DFT results

With r²SCAN, we obtain for InGaSb2 (P3m1) (fixed InAlSb2 cell) a mean distance to the nearest neighbour of 2.715 Å and a mean distance from the Ga site to its 4 nearest neighbours of 2.710 Å.
Calculations on Ti3Ta3C4N2 (P4mm) (under +2.4% shear between [110] and [001]) with GGA-PBE yield a mean distance to the nearest neighbour of 2.177 Å, a shortest distance from Ti to its first shell of neighbours of 2.163 Å and a longest distance from Ti to its first shell of neighbours of 2.199 Å.
Calculations on YSc6InN8 (C2/m) (+3% biaxial strain in the (001) plane, other dimensions held) with GGA-PBEsol yield a mean distance to the nearest neighbour of 2.257 Å, a shortest distance from Y to its first shell of neighbours of 2.306 Å and a longest distance from Y to its first shell of neighbours of 2.404 Å.
Calculations on a 2D slab of MoSeTe (+2.4% in-plane biaxial strain) with GGA-PBEsol yield a mean distance to the nearest neighbour of 2.603 Å, a height between the outermost atoms of 3.413 Å, a shortest distance from Se to its first shell of neighbours of 2.550 Å and a longest distance from Se to its first shell of neighbours of 2.550 Å.
Calculations on V2B3 (Cmcm) (+4.5% shear strain between [001] and [010]) with GGA-PBE yield a mean distance to the nearest neighbour of 1.932 Å, a shortest distance from V to its first shell of neighbours of 2.210 Å and a longest distance from V to its first shell of neighbours of 2.361 Å.
Calculations on a sheet of HfSeTe (on the lattice of MoSeTe) with GGA-PBEsol yield a mean distance to the nearest neighbour of 2.665 Å, a height between the outermost atoms of 4.104 Å and a mean distance from the Hf site to its 8 nearest neighbours of 2.865 Å.
With r²SCAN, we obtain for Ba3SrNb2O9 (P6_3/mmc) (-2.25% biaxial strain parallel to (0001), zero out-of-plane strain) a mean distance to the nearest neighbour of 2.142 Å, a shortest distance from Sr to its first shell of neighbours of 2.390 Å and a longest distance from Sr to its first shell of neighbours of 2.390 Å.
Calculations on Li4AuInGe2 (R-3m) (on the lattice of Li4AuInSn2) with GGA-PBE yield a mean distance to the nearest neighbour of 2.788 Å and a mean distance from the Ge site to its 14 nearest neighbours of 3.072 Å.
Calculations on Ag3CuNi2Sn2 (Pm) (+2% biaxial strain parallel to (001), zero out-of-plane strain) with GGA-PBEsol yield a mean distance to the nearest neighbour of 2.655 Å, a shortest distance from Ni to its first shell of neighbours of 2.551 Å and a longest distance from Ni to its first shell of neighbours of 3.059 Å.
With GGA-PBEsol, we obtain for a 2D slab of zirconium ditelluride (ZrTe2) (-1.5% in-plane biaxial strain) a mean distance to the nearest neighbour of 2.873 Å, a height between the outermost atoms of 3.684 Å, a shortest distance from Zr to its first shell of neighbours of 2.873 Å and a longest distance from Zr to its first shell of neighbours of 2.873 Å.
Calculations on Sn4C3Ge (P3m1) (under uniaxial strain of +2% in the [1-100] direction, other dimensions fixed) with rev-vdW-DF2 yield a mean distance to the nearest neighbour of 2.271 Å, a shortest distance from C to its first shell of neighbours of 2.218 Å and a longest distance from C to its first shell of neighbours of 2.276 Å.
Calculations on VWGe2Si2 (P4/mmm) (+2% biaxial strain parallel to (001), zero out-of-plane strain) with r²SCAN yield a mean distance to the nearest neighbour of 2.574 Å, a shortest distance from Ge to its first shell of neighbours of 2.606 Å and a longest distance from Ge to its first shell of neighbours of 2.749 Å.
Calculations on GeSnO2 (P4mm) (fixed CdSnO2 cell) with r²SCAN+rVV10 yield a mean distance to the nearest neighbour of 2.173 Å and a mean distance from the Ge site to its 4 nearest neighbours of 2.148 Å.
Calculations on a 2D slab of InGaSe2 (+4% in-plane biaxial strain) with GGA-PBEsol yield a mean distance to the nearest neighbour of 2.589 Å, a height between the outermost atoms of 4.941 Å, a shortest distance from In to its first shell of neighbours of 2.609 Å and a longest distance from In to its first shell of neighbours of 2.641 Å.
Calculations on Ba2TiPbO6 (Amm2) (under +6.75% shear between [001] and [010]) with GGA-PBEsol yield a mean distance to the nearest neighbour of 2.117 Å, a shortest distance from Pb to its first shell of neighbours of 2.048 Å and a longest distance from Pb to its first shell of neighbours of 2.229 Å.
Calculations on HfZr2SiO8 (I-4) (fixed HfZr2TiO8 cell) with GGA-PBE yield a mean distance to the nearest neighbour of 1.910 Å and a mean distance from the Si site to its 4 nearest neighbours of 1.688 Å.
With DFT-LDA, we obtain for δ-hafnium nitride (+1.5% biaxial strain parallel to (001), zero out-of-plane strain) a mean distance to the nearest neighbour of 2.232 Å, a shortest distance from N to its first shell of neighbours of 2.232 Å and a longest distance from N to its first shell of neighbours of 2.265 Å.
Calculations on In2Ga2SeTe3 (Fmm2) (under uniaxial strain of +4.5% in the [010] direction, other dimensions fixed) with GGA-PBE yield a mean distance to the nearest neighbour of 2.771 Å, a shortest distance from Te to its first shell of neighbours of 2.687 Å and a longest distance from Te to its first shell of neighbours of 2.691 Å.
Calculations on Bi2Cd (I4/mmm) (fixed Bi2Pd cell) with PBE+D3(BJ) yield a mean distance to the nearest neighbour of 3.101 Å and a mean distance from the Cd site to its 8 nearest neighbours of 3.101 Å.
Calculations on Li2TaNbO6 (C2) (under uniaxial strain of +1.5% in the [010] direction, other dimensions fixed) with GGA-PBE yield a mean distance to the nearest neighbour of 1.981 Å, a shortest distance from Li to its first shell of neighbours of 2.037 Å and a longest distance from Li to its first shell of neighbours of 2.098 Å.
Calculations on MnFeCo3Ni3 (P4mm) (+4.5% uniaxial strain along [001], other dimensions held) with GGA-PBEsol yield a mean distance to the nearest neighbour of 2.462 Å, a shortest distance from Mn to its first shell of neighbours of 2.462 Å and a longest distance from Mn to its first shell of neighbours of 2.539 Å.
Calculations on a 2D slab of TiSSe with GGA-PBEsol yield a mean distance to the nearest neighbour of 2.443 Å, a height between the outermost atoms of 2.973 Å, a lattice constant a of 3.412 Å and a mean distance from the Ti site to its 6 nearest neighbours of 2.470 Å.
Calculations on L12 PtAu3 (Pm-3m) (under uniaxial strain of +1% in the [111] direction, other dimensions fixed) with r²SCAN yield a mean distance to the nearest neighbour of 2.883 Å, a shortest distance from Pt to its first shell of neighbours of 2.883 Å and a longest distance from Pt to its first shell of neighbours of 2.902 Å.
Calculations on Cs2Cu2TiSe4 (P4_2/mcm) (-3% biaxial strain parallel to (001), zero out-of-plane strain) with GGA-PBEsol yield a mean distance to the nearest neighbour of 2.652 Å, a shortest distance from Cs to its first shell of neighbours of 3.544 Å and a longest distance from Cs to its first shell of neighbours of 4.092 Å.